Calculated properties

Ag2In2Te3S (space group C2) | r²SCAN+rVV10 and r²SCAN | maximum e<sub>33</sub> over all directions: 0.21 C m⁻² | largest longitudinal piezoelectric modulus d: 4.9 pC/N | largest shear component of the piezoelectric strain tensor: 10.3 pC/N | magnitude of the hydrostatic piezoelectric strain constant: 2.2 pC/N | largest longitudinal open-circuit electric field per unit uniaxial stress: 45.4 mV m/N | maximum thickness-mode electromechanical coupling coefficient k_t²: 0.6 %